Formula	Case	Functional	Remark	Result
Si<sub>36</sub>O<sub>75</sub>H<sub>6</sub> model of amorphous SiO<sub>2</sub> with a 1:6 OH-to-Si ratio	one Cl2 molecule	r2SCAN+rVV10	not checked against measurements; the glass is a bond-switching model; in some cells a lower path may be missing, or counted from a lower form of the glass	gas permeation barrier, taken as the maximum insertion energy along the easiest path through the glass with respect to the free gas (median of 5 supercells) 1.19 eV; median ZPE-corrected permeation barrier over 5 cells, from the free gas to the highest point of the easiest path through the amorphous network 1.22 eV; median of E<sub>TS</sub> − E<sub>min</sub> for diffusion over 5 cells (TS: highest point of the easiest path through the glass, min: lowest-energy site) 1.79 eV; diffusion barrier height ΔE‡ + ΔZPE (highest point of the easiest path through the glass minus the lowest site, median of 5 cells) 1.81 eV
Ta<sub>3</sub>N<sub>5</sub> glass	one Ar atom, at the bottleneck of one simulation cell, centered 1.65 Å from the nearest atom of the unperturbed glass, shortest guest–host contact Ar···N 2.61 Å	r2SCAN+rVV10	not checked against measurements; a learned potential made the glass; bonds of the glass change; what the saddle joins is unconfirmed; the barrier is only a lower bound for its path; a lower path may be missing	activation energy for permeation, from the gas phase to the top of the easiest path through the glass 5.61 eV; migration energy E<sub>m</sub> (deepest site to the peak of the lowest-barrier path across the glass) 3.82 eV; zero-point energy correction to the permeation barrier 0.03 eV
MgSiO<sub>3</sub> glass	one He atom, at one cell's bottleneck, in a ring of 3 Mg, 1 Si and 4 O atoms, centred 2.02 Å from the nearest atom of the undisturbed glass, closest contact He to O 2.15 Å	r2SCAN on r2SCAN+rVV10 geometries	not checked against measurements; a learned potential made the glass	activation energy for permeation, from the gas phase to the top of the easiest path through the glass 0.82 eV; migration energy E<sub>m</sub> (deepest site to the peak of the lowest-barrier path across the glass) 0.75 eV
LaAlO<sub>3</sub> glass	one He atom, at one cell's bottleneck, in a ring of 3 Al, 1 La and 4 O atoms, centred 2.04 Å from the nearest atom of the undisturbed glass, closest contact He to O 2.20 Å	PBE0-D3(BJ) on r2SCAN+rVV10 geometries	not checked against measurements; a learned potential made the glass	activation energy for permeation, from the gas phase to the top of the easiest path through the glass 1.07 eV
Hf<sub>2</sub>Si<sub>2</sub>O<sub>5</sub>N<sub>2</sub> glass	one triplet O2 molecule, at the bottleneck of one simulation cell, centered 1.77 Å from the nearest atom of the unperturbed glass, shortest guest–host contact O···O 2.32 Å	rev-vdW-DF2 on r2SCAN+rVV10 geometries	not checked against measurements; a learned potential made the glass; bonds of the glass change; the search can miss sites where the gas takes an electron or reacts; for the intact gas, which may also react with the glass; what the saddle joins is unconfirmed; the top is approximate, as no saddle converged	activation energy for permeation, from the gas phase to the top of the easiest path through the glass 2.61 eV; migration energy E<sub>m</sub> (deepest site to the peak of the lowest-barrier path across the glass) 2.55 eV
CaMgSi<sub>2</sub>O<sub>6</sub> glass	one H2 molecule, at one cell's bottleneck, in a ring of 1 Mg, 4 Si and 5 O atoms, centred 1.88 Å from the nearest atom of the undisturbed glass, closest contact H to Mg 1.98 Å	PBE0-D3(BJ) on r2SCAN+rVV10 geometries	not checked against measurements; a learned potential made the glass; bonds of the glass change; a lower path may be missing	activation energy for permeation, from the gas phase to the top of the easiest path through the glass 0.90 eV; migration energy E<sub>m</sub> (deepest site to the peak of the lowest-barrier path across the glass) 0.95 eV
La<sub>2</sub>Si<sub>2</sub>O<sub>7</sub> glass	one H2O molecule, at one cell's bottleneck, in a ring of 2 La, 3 Si and 5 O atoms, centred 1.6 Å from the nearest atom of the undisturbed glass, closest contact H to O 1.39 Å	PBE0-D3(BJ) on r2SCAN+rVV10 geometries	not checked against measurements; a learned potential made the glass; bonds of the glass change; for the intact gas, which may also react with the glass; a lower path may be missing	activation energy for permeation, from the gas phase to the top of the easiest path through the glass 0.98 eV; migration energy E<sub>m</sub> (deepest site to the peak of the lowest-barrier path across the glass) 1.99 eV
amorphous Na2Si2O5	one N2 molecule, at one cell's bottleneck, centred 0.74 Å from the nearest atom of the undisturbed glass, closest contact N to Na 2.34 Å	r2SCAN on r2SCAN+rVV10 geometries	not checked against measurements; a learned potential made the glass; bonds of the glass change; what the saddle joins is unconfirmed; the barrier is only a lower bound for its path; one of the path's saddles is unconfirmed, so the barrier may be too low; a lower path may be missing	activation energy for permeation, from the gas phase to the top of the easiest path through the glass 1.40 eV; migration energy E<sub>m</sub> (deepest site to the peak of the lowest-barrier path across the glass) 1.24 eV
GeS<sub>2</sub> glass	one HF molecule, at the bottleneck of one simulation cell, centered 3.3 Å from the nearest atom of the unperturbed glass, shortest guest–host contact H···S 2.70 Å	r2SCAN+rVV10	not checked against measurements; a learned potential made the glass	activation energy for permeation, from the gas phase to the top of the easiest path through the glass -0.28 eV; migration energy E<sub>m</sub> (deepest site to the peak of the lowest-barrier path across the glass) 0.39 eV; zero-point energy correction to the permeation barrier 0.02 eV
amorphous SiBCN with 8% H (modelled as Si28B24N54C8H10)	one NO molecule, at one cell's bottleneck, in a ring of 5 Si, 2 B and 7 N atoms, centred 1.27 Å from the nearest atom of the undisturbed glass, closest contact N to H 2.08 Å	PBE0-D3(BJ) on r2SCAN+rVV10 geometries	not checked against measurements; the glass is a bond-switching model; the search can miss sites where the gas takes an electron or reacts; for the intact gas, which may also react with the glass	activation energy for permeation, from the gas phase to the top of the easiest path through the glass 0.93 eV
Y<sub>2</sub>O<sub>3</sub> glass	one N2 molecule, at one cell's bottleneck, in a ring of 4 Y and 4 O atoms, centred 1.91 Å from the nearest atom of the undisturbed glass, closest contact N to O 2.32 Å	r2SCAN+rVV10	not checked against measurements; a learned potential made the glass	activation energy for permeation, from the gas phase to the top of the easiest path through the glass 2.48 eV; migration energy E<sub>m</sub> (deepest site to the peak of the lowest-barrier path across the glass) 2.39 eV; zero-point energy correction to the permeation barrier 0.06 eV
GeO<sub>2</sub> glass	one H2 molecule, at one cell's bottleneck, in a ring of 9 Ge and 9 O atoms, centred 2 Å from the nearest atom of the undisturbed glass, closest contact H to O 2.09 Å	rev-vdW-DF2 on r2SCAN+rVV10 geometries	not checked against measurements; a learned potential made the glass	activation energy for permeation, from the gas phase to the top of the easiest path through the glass 0.58 eV; migration energy E<sub>m</sub> (deepest site to the peak of the lowest-barrier path across the glass) 0.74 eV